First-principles data

When the gas-phase DEA reaction TeF₆ + e⁻ → TeF₅ + F⁻ is calculated with ωB97M-V//ωB97X-D3(BJ) (remark: not checked against measurements), the thermochemical threshold energy at 0 K is 0.83 eV. When the electron-induced heterolytic cleavage MoO₂F → MoOF⁺ + O⁻ in the gas phase is calculated with CCSD(T)//ωB97X-D3(BJ) (remark: not checked against measurements; some of this molecule's thresholds have a large triples correction), the thermochemical threshold energy at 0 K is 13.48 eV. When the gas-phase DEA reaction AlH₂I + e⁻ → AlH₂ + I⁻ is calculated with ωB97M-V//ωB97X-D3(BJ) (remark: not checked against measurements), the thermochemical threshold energy at 0 K is 0.69 eV. When MoCl₅⁻ formation through loss of neutral CF₃ in DEA to gaseous Mo(CF₃)Cl₅ is calculated with PBE0-D3(BJ)//ωB97X-D3(BJ) (remark: not checked against measurements), the thermochemical threshold energy at 0 K is -3.86 eV. When the electron-induced heterolytic cleavage NiHBr → NiBr⁺ + H⁻ in the gas phase is calculated with r²SCAN-D4//ωB97X-D3(BJ) (remark: not checked against measurements; a ground state's spin is unsure), the thermochemical threshold energy at 0 K is 10.52 eV. When the gas-phase ion-pair formation e⁻ + CF3CH=CF2 → CF2=CH⁻ + CF3⁺ + e⁻ (parent molecule: 1,1,3,3,3-pentafluoropropene) is calculated with CCSD(T)//ωB97X-D3(BJ) (remark: not checked against measurements), the thermochemical threshold energy at 0 K is 11.88 eV. When the gas-phase dissociative ionization e⁻ + BH3 → BH2⁺ + H + 2 e⁻ is calculated with B2GP-PLYP-D3(BJ)//ωB97X-D3(BJ) (remark: not checked against measurements), the thermochemical threshold energy at 0 K is 12.61 eV. We ran r²SCAN-D4//ωB97X-D3(BJ) on the gas-phase ion-pair formation e⁻ + AlMe2Ph → AlMePh⁺ + CH3⁻ + e⁻ (remark: not checked against measurements) and found that its thermochemical threshold energy at 0 K is 9.59 eV. When the gas-phase dissociative ionization e⁻ + Mo(CO)4(PMe3) → Mo(CO)4 + PMe3⁺ + 2 e⁻ is calculated with PBE0-D3(BJ)//ωB97X-D3(BJ) (remark: not checked against measurements), the thermochemical threshold energy at 0 K is 9.53 eV. We ran B2GP-PLYP-D3(BJ)//ωB97X-D3(BJ) on the gas-phase dissociative ionization e⁻ + TeH(iPr) → TeH⁺ + iPr + 2 e⁻ (remark: not checked against measurements) and found that its thermochemical threshold energy at 0 K is 11.01 eV. When the gas-phase dissociative electron attachment e⁻ + TiCl3(NHMe) → TiCl3⁻ + NHMe is calculated with CCSD(T)//ωB97X-D3(BJ) (remark: not checked against measurements; a large triples correction), the thermochemical threshold energy at 0 K is 1.54 eV. We ran ωB97M-V//ωB97X-D3(BJ) on the gas-phase dissociative electron attachment e⁻ + CrMe → Cr + CH3⁻ (remark: not checked against measurements) and found that its thermochemical threshold energy at 0 K is 1.92 eV. When Si(SiH₃)₂⁻ formation by electron attachment to gas-phase SiH(SiH₃)₂ with loss of a neutral hydrogen atom is calculated with CCSD(T)//ωB97X-D3(BJ) (remark: not checked against measurements), the thermochemical threshold energy at 0 K is 1.03 eV. When the gas-phase DEA reaction HfF₄ + e⁻ → HfF₃ + F⁻ is calculated with B2GP-PLYP-D3(BJ)//ωB97X-D3(BJ) (remark: not checked against measurements), the thermochemical threshold energy at 0 K is 3.56 eV. When the gas-phase dissociative ionization e⁻ + FeCpH → FeCp⁺ + H + 2 e⁻ is calculated with ωB97M-V//ωB97X-D3(BJ) (remark: not checked against measurements), the thermochemical threshold energy at 0 K is 9.77 eV. We ran ωB97M-V//ωB97X-D3(BJ) on the dissociative (e,2e) reaction of gas-phase ReO₂Cl leading to neutral ReOCl and the O⁺ ion (remark: not checked against measurements) and found that its thermochemical threshold energy at 0 K is 20.38 eV. When the gas-phase ion-pair formation e⁻ + CF3CH=CHF → CF3CHCF⁺ (rearranged) + H⁻ + e⁻ (parent molecule: (E)-1,3,3,3-tetrafluoropropene) is calculated with CCSD(T)//ωB97X-D3(BJ) (remark: not checked against measurements), the thermochemical threshold energy at 0 K is 11.23 eV. When the gas-phase dissociative ionization e⁻ + ZnMe2(NH3) → ZnMe2⁺ + NH3 + 2 e⁻ is calculated with r²SCAN-D4//ωB97X-D3(BJ) (remark: not checked against measurements), the thermochemical threshold energy at 0 K is 9.03 eV. We ran PBE0-D3(BJ)//ωB97X-D3(BJ) on the gas-phase dissociative ionization e⁻ + GeCpMe3 → GeMe3⁺ + Cp + 2 e⁻ (remark: not checked against measurements) and found that its thermochemical threshold energy at 0 K is 8.97 eV. When the gas-phase dissociative ionization e⁻ + SnMe3(acac) → SnMe3 + acac⁺ (rearranged) + 2 e⁻ (acac: acetylacetonato) is calculated with ωB97M-V//ωB97X-D3(BJ) (remark: not checked against measurements), the thermochemical threshold energy at 0 K is 11.56 eV. When the gas-phase dissociative electron attachment e⁻ + SiCl3(NHtBu) → SiCl3⁻ + NHtBu is calculated with ωB97M-V//ωB97X-D3(BJ) (remark: not checked against measurements), the thermochemical threshold energy at 0 K is 1.53 eV. We ran PBE0-D3(BJ)//ωB97X-D3(BJ) on the gas-phase DEA reaction MoBr₂(CO)₄ + e⁻ → MoBr(CO)₄ + Br⁻ (remark: not checked against measurements) and found that its thermochemical threshold energy at 0 K is -0.72 eV. When the electron-induced heterolytic cleavage SiH₂Cl → SiHCl⁺ + H⁻ in the gas phase is calculated with B2GP-PLYP-D3(BJ)//ωB97X-D3(BJ) (remark: not checked against measurements), the thermochemical threshold energy at 0 K is 11.01 eV. We ran ωB97M-V//ωB97X-D3(BJ) on dissociative ionization of gaseous CrH by electron impact to give Cr + H⁺ + 2 e⁻ (remark: not checked against measurements) and found that its thermochemical threshold energy at 0 K is 15.71 eV. When the gas-phase dissociative ionization e⁻ + Hthd → (CH3)3CCCHC(O)C(CH3)3 + OH⁺ + 2 e⁻ (parent molecule: 2,2,6,6-tetramethyl-3,5-heptanedione (enol)) is calculated with B2GP-PLYP-D3(BJ)//ωB97X-D3(BJ) (remark: this method's mean absolute error is over its lab check's limit), the thermochemical threshold energy at 0 K is 18.04 eV. When the gas-phase dissociative electron attachment e⁻ + SiCl3(NCO) → SiCl2(NCO) + Cl⁻ is calculated with PBE0-D3(BJ)//ωB97X-D3(BJ) (remark: not checked against measurements), the thermochemical threshold energy at 0 K is 1.11 eV. We ran r²SCAN-D4//ωB97X-D3(BJ) on the gas-phase dissociative ionization e⁻ + WF3 → WF2⁺ + F + 2 e⁻ (remark: not checked against measurements; a ground state's spin is unsure) and found that its thermochemical threshold energy at 0 K is 13.87 eV. When CH₂Br⁻ formation by electron attachment to gas-phase CH₂BrI with loss of a neutral iodine atom is calculated with PBE0-D3(BJ)//ωB97X-D3(BJ) (remark: not checked against measurements), the thermochemical threshold energy at 0 K is 1.39 eV. When the gas-phase dissociative ionization e⁻ + WH2F3 → WHF3⁺ + H + 2 e⁻ is calculated with ωB97M-V//ωB97X-D3(BJ) (remark: not checked against measurements), the thermochemical threshold energy at 0 K is 10.78 eV. When the gas-phase ion-pair formation e⁻ + LuMe3 → LuMe2⁺ + CH3⁻ + e⁻ is calculated with B2GP-PLYP-D3(BJ)//ωB97X-D3(BJ) (remark: not checked against measurements), the thermochemical threshold energy at 0 K is 8.72 eV. We ran CCSD(T)//ωB97X-D3(BJ) on the gas-phase DEA reaction SiCl₂(NH₂)₂ + e⁻ → SiCl(NH₂)₂ + Cl⁻ (remark: not checked against measurements) and found that its thermochemical threshold energy at 0 K is 1.43 eV. When the gas-phase dissociative ionization e⁻ + SnMeEt → SnEt + CH3⁺ + 2 e⁻ is calculated with PBE0-D3(BJ)//ωB97X-D3(BJ) (remark: not checked against measurements), the thermochemical threshold energy at 0 K is 12.30 eV.